| Crystal | Symmetry | expt. | Method | Bulk modulus B [GPa] |
|---|---|---|---|---|
| zinc-blende AlAs | F-43m | bulk modulus 77 GPa (zincblende) | r2SCAN meta-GGA | 76 |